First-principles data

formula & space group & method & result \\
\hline
Cu6Lu4S9 & P-1 & r2SCAN meta-GGA & formation enthalpy -1.3 eV per atom \\
Li3FeSiO5 & P1 & r2SCAN+U & crystal density 3.82 g cm⁻³; ΔE vs. competing phases 101 meV per atom \\
LiO4V3 & P21 & r2SCAN+U & formation enthalpy -2.3 eV per atom \\
Mg5Tl3Tm & Amm2 & r2SCAN meta-GGA & formation enthalpy -0.2 eV per atom \\
MgO6OsSr2 & I4/m & r2SCAN meta-GGA & net magnetic moment μ 0.2 μB/atom \\
cubic calcium hexafluorozirconate & - & r2SCAN meta-GGA & V/N 19 Å³/atom \\
NiOsO3(OH) & Cc & r2SCAN+U & largest site-resolved magnetic moment 1.64 Bohr magnetons; magnetization 0.00 T \\
Mn3Nb2Si & P63/mmc & r2SCAN meta-GGA & crystal density 7.67 g cm⁻³; ΔE vs. competing phases 15 meV per atom; E_coh per atom 4.85 eV per atom; total density of states (TDOS) at EF 0.83 per eV per atom \\
ClIZr & Pnma & HSEsol & V/N 28 Å³/atom \\
F6FeRh & R-3 & DFT (PBE) & largest site-resolved magnetic moment 3.77 Bohr magnetons; magnetization 0.00 T; FM stabilisation energy against the most favourable competing order -11 meV per magnetic atom \\
FeLiO4Ti & Imma & r2SCAN meta-GGA & crystal density 3.95 g cm⁻³; ΔE vs. competing phases 49 meV per atom; E_coh per atom 5.68 eV per atom \\
Ac2AgIn & P4/mmm & r2SCAN meta-GGA & V/N 33 Å³/atom \\